Computed values

Q: What does HSE06 give for C20H32CdN4O6S2 (P-1)?
A: The calculated least direct gap is 4.06 eV and the calculated band gap with spin-orbit coupling is 4.01 eV.

Task: estimate the r²SCAN+rVV10 result for IrPdSe4 (P2/m).
Answer: volume 20 Å³/atom

Q: What does r²SCAN give for AgLa5Ru2 (I4/mcm)?
A: The electrons per atom (filled shells, La 5d) is 2.2, the band centre from the Fermi level (filled shells, La 5d) is -1.83 eV, the electrons per atom (filled shells, La 4f) is 0.2, the band centre from the Fermi level (filled shells, La 4f) is -1.59 eV, the electrons per atom (filled shells, Ru 4d) is 7.4 and the band centre from the Fermi level (filled shells, Ru 4d) is -2.06 eV.

Task: estimate the r²SCAN result for AlCHfTa (P-6m2).
Answer: reflectance (450 nm) 46 %, reflectance (550 nm) 43 %, reflectance (633 nm) 47 % and reflectance (650 nm) 48 %

Q: What does r²SCAN shifted to the HSE06 gap give for N3RuSr3 (Cmcm)?
A: The refractive index at 589 nm (along a) is 2.28, the refractive index at 589 nm (along b) is 2.33 and the refractive index at 589 nm (along c) is 2.18.

Q: What does r²SCAN give for Al2Pt9Sb (P4/mmm)?
A: The shear modulus is 74.4 GPa, the Young's modulus is 202 GPa, the Poisson ratio is 0.36, the density is 17.4 g/cm³, the hydrostatic bulk modulus is 233 GPa and the universal anisotropy index is 0.08.

Q: What does r²SCAN+rVV10 give for In2P4Sr3 (Pnnm)?
A: The mean electron mass is 0.22 m_e.

Q: What does r²SCAN give for Au6Ca5La (Cmmm)?
A: The mean Bader basin volume (Ca) is 13.9 Å³, the mean Bader basin volume (La) is 21.8 Å³ and the mean Bader basin volume (Au) is 32.9 Å³.

Task: estimate the r²SCAN result for Ge3La2Pt4Zn (P-4m2).
Answer: states at Fermi level with spin-orbit coupling 0.49 per eV per atom

Task: estimate the r²SCAN result for Cu6GePd12 (R-3).
Answer: volume 14 Å³/atom

Q: What does r²SCAN+rVV10 give for K2Np3PbS8 (R3m)?
A: The volume is 31 Å³/atom.

Q: What does GW (G0W0 from r²SCAN) give for AsS2Sb2 (C2/m)?
A: The calculated band gap is 0.7 eV.